Simulation summary

MgO(100)/SnO₂(110); r2SCAN+rVV10 with HSE06 band edges; valence-band offset (film minus the substrate): 0.921 eV; conduction-band offset (film minus the substrate): 4.76 eV
TlAgTe(101)/SnO₂(101); r2SCAN+rVV10 with HSE06 band edges; valence-band offset (film minus the substrate): 2.86 eV; conduction-band offset (film minus the substrate): 0.889 eV
P63/mmc LiNbO2(0001) on P63mc ZnO(11-20); r2SCAN+rVV10 with HSE06 band edges; valence-band offset (film minus the substrate): 2.59 eV; conduction-band offset (film minus the substrate): 2.43 eV
Si₂CN₄(100)/Ca₄Sb₂O(001); r2SCAN+rVV10 with HSE06 band edges; valence-band offset (film minus the substrate): -2.15 eV; conduction-band offset (film minus the substrate): 2.26 eV
TlInS₂(0001)/Zn₂V₂O₇(110); r2SCAN+rVV10 with HSE06 band edges; valence-band offset (film minus the substrate): 3.09 eV; conduction-band offset (film minus the substrate): 0.426 eV
SiSe₂(100)/AlGaN₂(100) [wurtzite (11-20)]; r2SCAN+rVV10 with HSE06 band edges; valence-band offset (film minus the substrate): -0.156 eV; conduction-band offset (film minus the substrate): -1.89 eV
SrBi₂Ta₂O₉(110)/MoSe₂(0001); r2SCAN+rVV10 with HSE06 band edges; valence-band offset (film minus the substrate): -1.83 eV; conduction-band offset (film minus the substrate): 0.507 eV
F-43m InAs(110) on Pn-3m Cu2O(110); r2SCAN+rVV10 with HSE06 band edges; valence-band offset (film minus the substrate): 0.364 eV; conduction-band offset (film minus the substrate): -1.30 eV
HfGeTe₄(010)/CdTe(110); r2SCAN+rVV10 with HSE06 band edges; valence-band offset (film minus the substrate): 0.855 eV; conduction-band offset (film minus the substrate): 0.215 eV
Fd-3m Mg2GeO4(111) on P-3m1 Ba5Ta4O15(0001); r2SCAN+rVV10 with HSE06 band edges; valence-band offset (film minus the substrate): 0.905 eV; conduction-band offset (film minus the substrate): 1.81 eV
CaF₂(111)/KAs(010); r2SCAN+rVV10 with HSE06 band edges; valence-band offset (film minus the substrate): -6.98 eV; conduction-band offset (film minus the substrate): 1.16 eV
MgCN₂(01-12)/BaAgSb(0001), lattice match 2; r2SCAN+rVV10 with HSE06 band edges; valence-band offset (film minus the substrate): -4.91 eV; conduction-band offset (film minus the substrate): -0.234 eV